NbWMo in No. 156 by r2SCAN -> computed band-gap energy 0.00 eV
Al2Ga2Sb3As in No. 156 by SCAN+rVV10 (remark: doubtful: the cell isn't fully relaxed) -> computed band-gap energy 0.22 eV
Cu3SnTe4 in No. 121 by mBEEF -> computed band-gap energy 0.00 eV
SeOF2 in No. 29, at a pressure of 8 GPa by HSE06+D3(BJ) -> computed band-gap energy 4.85 eV
ordered CaI1.25Cl0.75 in No. 8 by rVV10 -> computed band-gap energy 3.57 eV
BeHgS2 in P-4m2 by TPSS -> computed band-gap energy 1.20 eV
CuNiGe3O8 in No. 8 by HSE06 -> computed band-gap energy 3.57 eV
ScNaS2 in No. 166, using the ScCuS2 cell parameters by r2SCAN -> computed band-gap energy 2.62 eV
Pb2O3 in P21/c, +3% uniaxial strain along [100], other dimensions held by DD-RSH-CAM -> computed band-gap energy 2.32 eV
SnGe4C in No. 119 by WC -> computed band-gap energy 0.00 eV
AlS in Pnnm by HSE06 -> computed band-gap energy 2.61 eV
KNaMg2P2 in No. 99 by CAM-B3LYP -> computed band-gap energy 4.97 eV
HfMoGe in Pnma, +0.5% biaxial strain in the (010) plane by HSE06 -> computed band-gap energy 0.00 eV
orpiment (As2S3) by HSE06+D3(BJ) -> computed band-gap energy 2.77 eV; vs experimental value: band gap 2.6 eV (orpiment, approximate)
Sn2CdO2Cl2 in No. 12 by r2SCAN -> computed band-gap energy 2.44 eV
CsGeSe3 in P-1 by WC -> computed band-gap energy 1.29 eV
Ti3Zn2In in P4/mmm by PBEsol -> computed band-gap energy 0.00 eV
Rb4GaBr5 in No. 79, using the K4GaBr5 cell parameters by r²SCAN0 -> computed band-gap energy 5.17 eV
CaFI in No. 129 by r²SCAN0 -> computed band-gap energy 6.43 eV
tetragonal zircon BiVO4 in No. 141, biaxial ε∥ = +1.5%, (001) plane by HSE06 -> computed band-gap energy 4.03 eV
L12 ScRh3, using the TaRh3 cell parameters by HSE06 -> computed band-gap energy 0.00 eV
Ti6Nb2VZn3 in No. 65 by SOGGA11 -> computed band-gap energy 0.00 eV
NiInSn in No. 139 by r2SCAN -> computed band-gap energy 0.00 eV
Nb2V3Al in R-3m, -2.4% biaxial strain in the (11-20) plane by HSE06 -> computed band-gap energy 0.00 eV